First-principles data

We ran r²SCAN+U on tetragonal LaCrO4 (lanthanum chromate(V)) (I4_1/a, no. 88) and found that its density is 5.27 g/cm³ and its formation energy with respect to competing phases is 16 meV atom⁻¹.

When orthorhombic SrHgTe2 (Pnnm, no. 58) is calculated with DFT-r2SCAN, the V/N is 38.8 Å^3/atom.

We ran DFT-r2SCAN on trigonal Ti2CSb2 (P-3m1, no. 164) and found that its magnetization M is 0.00 Bohr magnetons per atom.

When the (001) facet of triclinic Ir6Pt2B8IBr2 (P-1, no. 2) is calculated with DFT-r2SCAN, the electron work function is 5.57 eV.